Compound, Symmetry, Case, Method, Remark, Result
MoF₃* dissociation to MoF₂* and F* on the Mo/N termination of β-Mo₂N(001), -, -, harmonic transition-state theory on RPBE//rev-vdW-DF2, -, "log10 of the forward rate constant in s⁻¹ (200 °C) 7.0; log10 of the forward rate constant in s⁻¹ (300 °C) 8.0; log10 of the forward rate constant in s⁻¹ (400 °C) 8.7; log10 of the backward rate constant in s⁻¹ (300 °C, per site at unit coverages) 7.8"
monoclinic ZrO₂, -, "native Zr interstitial (Zrᵢ), charge +1, spin 1/2, about C1 symmetry, nucleus: Zr with 7 O at 2.06 to 2.33 Å and 1 Zr at 2.57 Å, 2.57 Å from the atom with the most spin", DD-PBE0 on HSE06 geometries, -, net spin on the atom (in its Voronoi cell) 0.055 electrons
"BMe3 adsorbed on Ru(0001), with a quarter layer of O in hcp hollows (2×2)", -, molecularly adsorbed at 0.99 per nm², r²SCAN+rVV10, not checked against measurements, adsorption energy (negative if bound) -0.81 eV
gas-phase reaction SnH3(NHtBu) → SnH3(NH2) + Me2C=CH2, -, -, transition-state theory on ωB97M-V//PBE0-D3(BJ), not checked against measurements, log10 of the high-pressure rate constant in s⁻¹ (200 °C) -17.1; log10 of the high-pressure rate constant in s⁻¹ (300 °C) -11.8; log10 of the high-pressure rate constant in s⁻¹ (400 °C) -8.0
"AlN(10-10), with one NH2 on each top Al and one H on each top N", -, "band of the antisymmetric N-H stretch of weakly hydrogen-bonded NH2 bonded to Al (3 modes per cell) at the reacting site before the step N-H* + Hf(NEtMe)4 → N-Hf(NEtMe)3* + HNEtMe, 0.9 nm² cell", r²SCAN+rVV10, rough for a hydrogen-bonded group, anharmonic wavenumber (Morse estimate) 3395 cm-1
the gas-phase dissociative ionization e⁻ + GaHMeCl → GaMeCl + H⁺ + 2 e⁻, -, -, PBE0-D3(BJ)//ωB97X-D3(BJ), not checked against measurements, thermochemical threshold energy at 0 K 16.81 eV
H2O adsorbed on α-cristobalite SiO2(101) with 4.9 Cl per nm², -, "coverage 0.61 per nm², intact", CCSD(T)-corrected RPA+rSE//r²SCAN+rVV10, not checked against measurements, adsorption energy (negative if bound) -0.24 eV
gas-phase dissociative ionization e⁻ + SnH2(OMe2) → SnH2⁺ (as loosely held pieces) + Me2O + 2 e⁻, -, -, r²SCAN-D4//ωB97X-D3(BJ), not checked against measurements, thermochemical threshold energy at 0 K 8.50 eV
"InGaZnO₄ (amorphous, low density, 5.53 g/cm³)", -, H on metal at an O vacancy holding one H (charge -1; with two electrons trapped on metals), HSE06 on r²SCAN geometries, "such values missed their lab check, which had only other elements; a learned potential made the glass; some sites may ionize in a larger cell; some sites aren't minima in HSE06; some sites include a lasting rearrangement of the glass; most sites are probably less stable than at charge +1", size of the quadrupole coupling C_Q of ²H (mean over the 5 sites where it's bonded to 1 In and 1 Ga) 0.070 MHz
4H-SiC, -, "Sn substituting for C (SnC), 4H, hexagonal carbon site, +2 charge state, defect density 1e20 cm⁻³, electron-phonon scattering neglected, relaxation time approximation at 300 K", PBEsol (partly with r²SCAN force constants) + T-matrix and Boltzmann transport, "the same calculation in r2SCAN missed its lab check on dopants that give free carriers; the defect's scattering is probably a little low; rough, as its electronic state depends on the k-points; the force constants are rough; sensitive to a small gap between the defect's levels", phonon frequency (below which 50% of the heat is carried) 3.3 THz; phonon mean free path (below which 50% of the heat is carried) 130 nm
WRh₃, P6₃/mmc, structure optimized with r2SCAN, HSE06, -, "product ρλ of resistivity and mean free path (constant mean free path, along a) 12.9 ×10⁻¹⁶ Ω m²; product ρλ of resistivity and mean free path (constant mean free path, along c) 8.45 ×10⁻¹⁶ Ω m²; product ρλ of resistivity and mean free path (constant mean free path, from the conductivity's mean over directions) 11.0 ×10⁻¹⁶ Ω m²"
a-Al₂O₃ slab with 7.2 surface OH per nm², -, "butylphosphonic acid adsorbed, surface cell area 1.11 nm², p = 10 Pa", transition-state theory on ωB97M-V//r²SCAN+rVV10, not checked against measurements; one patch of a glass that a learned potential made; the slab has a lower form, "log10 of the equilibrium fractional coverage by the intact molecule, ignoring reactions (250 °C) 0.0"
cyclo[CCCHCHCH]* → CHCHCHCC* on the Si-terminated (101̄2) slab of NbSi₂, -, -, r²SCAN+rVV10//rev-vdW-DF2, not checked against measurements; the surface itself rearranges, reaction energy (each species adsorbed separately) 0.08 eV
wurtzite AlN in which Zn replaces 8.33% of the cations and O replaces 8.33% of the anions, -, "stress-free, Al₄₄Zn₄N₄₄O₄ SQS supercell, one configuration", PBEsol, -, longitudinal sound speed along c at open circuit 10.28 km/s
gas-phase reaction AgCl(thf) → AgCl + THF, -, thf: tetrahydrofuran, PBE0-D3(BJ), -, Ag-O distance to the leaving ligand in the reactant 2.173 Å; total Wiberg-Mayer bond order to the leaving ligand 0.19; relaxed force constant of the bond that breaks 93 N/m; Bader charge on the leaving ligand in the reactant 0.09 e; electronic dissociation energy to unrelaxed fragments 99 kJ/mol
clean (001) surface of C54-type TiSi₂, -, "reaction Si(nPr)(OMe)3 → C6H15O3Si* + H* (by C-H scission; Si(nPr)(OMe)3 = trimethoxy(propyl)silane), surface cell area 1.57 nm²", RPBE//r²SCAN+rVV10, "r2SCAN+rVV10 missed its lab check on barriers; a lower, reacted state exists; includes a rearrangement of the surface; the slab has a lower form", activation barrier (from the adsorbed state) 0.98 eV